crystal, symmetry, functional, computed band gap [eV], measured
CuAu-ordered copper thiogallate, -, HSE06, 1.78, "CuGaS2 (chalcopyrite, I-42d): band gap 2.48 eV (polycrystal, 300 K, direct, photoacoustic spectroscopy)"
silver telluride (Ag2Te3), Immm, HSE06, 0.00, -